Formula & Space group & System & Theory & Remark & Result \\
\hline
Si(100)-(2×1), with one Cl on each dimer atom & - & surface Cl atom (bonded to Al of the adsorbate; 2.6 Å above the adsorbate-free surface's top heavy atom) beside reacted AlMe3 (split into C2H6AlCl (with Cl from the slab, with no bond to the surface) and CH3 (on Si)), coverage 0.85 per nm² & r2SCAN+rVV10 & other products may be lower & substrate–adsorbate bond distance d(Cl–Al) 2.12 Å \\
SnF4(001) & - & reaction Sn* + 4 F* + 4 Hacac(g) → Sn vacancy + Sn(acac)4(g) + 4 HF(g) at a top Sn atom (originally bonded to 6 F), 1.65 nm² cell & r2SCAN+rVV10 & this method missed its lab check on which materials etch & overall reaction energy, normalised to the number of atoms removed 4.79 eV \\
single Ru adatom on Mg-substituted Mo(110) (Mg in 1/4 of the top layer) & - & - & transition-state theory on RPBE with r2SCAN+rVV10's prefactor & not checked against measurements; the added element's arrangement is assumed; the prefactor is assumed, and may be tenfold off & atomic exchange rate per path, adatom with surface atom, at 25 °C 8.7e-16 s⁻¹; atomic exchange rate per path, adatom with surface atom, at 100 °C 2.9e-10 s⁻¹; atomic exchange rate per path, adatom with surface atom, at 250 °C 0.00055 s⁻¹; atomic exchange rate per path, adatom with surface atom, at 400 °C 1.7 s⁻¹ \\
zinc-blende GaAs & F-43m, #216 & Cl hopping between interstitial positions, path: the lowest for long-range travel, charge +1 & DFT (PBEsol) & a rival form or path lies close; the same calculation in r2SCAN missed its lab check & volume of migration, defined as +∂Em/∂p 4.5 Å^3; strain derivative of the migration barrier for biaxial strain in the (001) plane (tensile positive), minimum over orientations -55 meV/%; rate of change of the diffusion barrier with equibiaxial tensile strain in the (001) plane, highest value over orientations 46 meV/%; (∂Em/∂ε)_min over orientations, uniaxial stress along [110], tension positive -27 meV/%; (∂Em/∂ε)_max over orientations, uniaxial stress along [110], tension positive 28 meV/% \\